First-principles data

When an ordered monolayer of the carboxylic acid C11H5F17O2 (R-COOH → RCOO* + H*, R = 1H,1H,2H,2H-perfluorodecyl, H* on a surface anion) on clean (001) surface of monoclinic ZrO₂ (packing density 1.86 molecules/nm², 1 per supercell) is calculated with r²SCAN+rVV10 on rev-vdW-DF2 geometries (remark: this kind of calculation missed its lab check; such changes were mostly too negative; the surface may rebuild to a lower form; includes a rearrangement of the surface), the change in work function on coating (the step in the vacuum level, with no band bending) is -0.48 eV.
We ran r²SCAN+rVV10 on rev-vdW-DF2 geometries on an ordered monolayer of the thiol C11H24OS (R-SH → RS* + ½ H2, R = 11-hydroxyundecyl) on bare Ag(111) (3.97 molecules per nm², 2 per cell) (remark: this kind of calculation missed its lab check; without the metal adatoms that real thiolates bind; such changes were mostly too negative) and found that its change in work function on coating is -0.30 eV.
We ran BEEF-vdW on rev-vdW-DF2 geometries on an ordered monolayer of the sulfonic acid C6H6O3S (R-SO3H → RSO3* + H*, R = phenyl, H* on a surface anion) on clean β-Ga₂O₃ (010) surface (packing density 1.46 molecules/nm², 1 per supercell) (remark: this kind of calculation missed its lab check; such changes were mostly too negative) and found that its change in work function on coating (the step in the vacuum level, with no band bending) is -0.72 eV.
We ran r²SCAN+rVV10 on rev-vdW-DF2 geometries on an ordered monolayer of the thiol C11H22S (R-SH → RS* + ½ H2, R = undec-10-enyl) on adsorbate-free Co(0001) surface (packing density 3.81 molecules/nm², 1 per supercell) (remark: this kind of calculation missed its lab check; such changes were mostly too negative) and found that its change in work function on coating is -1.74 eV.
When an ordered monolayer of the carboxylic acid C12H22O2 (R-COOH → RCOO* + ½ H2, R = undec-10-enyl) on bare Ir(111) (5.24 molecules per nm², 1 per cell) is calculated with BEEF-vdW on rev-vdW-DF2 geometries (remark: this kind of calculation missed its lab check; such changes were mostly too negative), the change in work function on coating is -1.70 eV.
When an ordered monolayer of the thiol C4H10S (R-SH → RS* + ½ H2, R = butyl) on bare CoSi2(111), ending in a Si-Co-Si trilayer (packing density 3.28 molecules/nm², 2 per supercell) is calculated with r²SCAN+rVV10 on rev-vdW-DF2 geometries (remark: this kind of calculation missed its lab check; such changes were mostly too negative), the change in work function on coating is -1.62 eV.
When an ordered monolayer of the carboxylic acid C5H10O2 (R-COOH → RCOO* + ½ H2, R = butyl) on adsorbate-free Ta(110) surface (packing density 5.21 molecules/nm², 2 per supercell) is calculated with rev-vdW-DF2 (remark: this kind of calculation missed its lab check; such changes were mostly too negative; a carboxylate has bent over, and binds through its carbon too), the change in work function on coating is -1.32 eV.
When an ordered monolayer of the carboxylic acid C9H18O2 (R-COOH → RCOO* + ½ H2, R = octyl) on adsorbate-free Pt(111) surface (packing density 4.28 molecules/nm², 2 per supercell) is calculated with r²SCAN+rVV10 on rev-vdW-DF2 geometries (remark: this kind of calculation missed its lab check; such changes were mostly too negative), the change in work function on coating is -2.07 eV.
We ran r²SCAN+rVV10 on rev-vdW-DF2 geometries on an ordered monolayer of the alcohol C12H26O (R-OH → RO* + ½ H2, R = dodecyl) on pristine (100) face of TiN (packing density 3.74 molecules/nm², 1 per supercell) (remark: this kind of calculation missed its lab check; such changes were mostly too negative) and found that its change in work function on coating is 0.16 eV.
We ran BEEF-vdW on rev-vdW-DF2 geometries on an ordered monolayer of the sulfonic acid C8H18O3S (R-SO3H → RSO3* + H*, R = octyl, H* on a surface anion) on clean rutile SnO₂ (110) surface (packing density 4.66 molecules/nm², 2 per supercell) (remark: this kind of calculation missed its lab check; sensitive to the slab's thickness; such changes were mostly too negative; not every molecule is bonded to the surface) and found that its change in work function on coating (the step in the vacuum level, with no band bending) is -0.66 eV.
When an ordered monolayer of the phosphonic acid C12H11O3P (R-PO(OH)2 → RPO3H* + ½ H2, R = biphenyl-4-yl) on adsorbate-free Ni(111) surface (packing density 4.81 molecules/nm², 2 per supercell) is calculated with r²SCAN+rVV10 on rev-vdW-DF2 geometries (remark: this kind of calculation missed its lab check; such changes were mostly too negative), the change in work function on coating is -1.53 eV.
When an ordered monolayer of the carboxylic acid C13H26O2 (R-COOH → RCOO* + H*, R = dodecyl, H* on a surface anion) on pristine (100) face of MgO (packing density 3.79 molecules/nm², 1 per supercell) is calculated with optB88-vdW on rev-vdW-DF2 geometries (remark: this kind of calculation missed its lab check; such changes were mostly too negative), the change in work function on coating (the step in the vacuum level, with no band bending) is 0.86 eV.
When an ordered monolayer of the amine C4H11N (R-NH2 → RNH2*, R = butyl) on bare wurtzite ZnO(10-10) (2.98 molecules per nm², 1 per cell) is calculated with optB88-vdW on rev-vdW-DF2 geometries (remark: this kind of calculation missed its lab check; such changes were mostly too negative), the change in work function on coating (the step in the vacuum level, with no band bending) is -2.06 eV.
When an ordered monolayer of the phosphonic acid C8H19O3P (R-PO(OH)2 → RPO3* + H2, R = octyl) on adsorbate-free Al(111) surface (packing density 4.84 molecules/nm², 1 per supercell) is calculated with rev-vdW-DF2 (remark: this kind of calculation missed its lab check; such changes were mostly too negative; a thicker slab binds a little more weakly; the molecules pull a cation off the surface, and may etch it), the change in work function on coating is -1.81 eV.
When an ordered monolayer of the carboxylic acid C7H6O2 (R-COOH → RCOO* + ½ H2, R = phenyl) on pristine (110) face of RuAl (packing density 3.99 molecules/nm², 2 per supercell) is calculated with BEEF-vdW on rev-vdW-DF2 geometries (remark: this kind of calculation missed its lab check; r2SCAN+rVV10's magnetism here may be an artefact; such changes were mostly too negative), the change in work function on coating is -1.42 eV.
When an ordered monolayer of the sulfonic acid C10H5F17O3S (R-SO3H → RSO3* + H*, R = 1H,1H,2H,2H-perfluorodecyl, H* on a surface anion) on α-Al₂O₃ (surface orientation (1-102), no adsorbates) (packing density 3.08 molecules/nm², 3 per supercell) is calculated with rev-vdW-DF2 (remark: this kind of calculation missed its lab check; such changes were mostly too negative), the change in work function on coating (the step in the vacuum level, with no band bending) is 0.60 eV.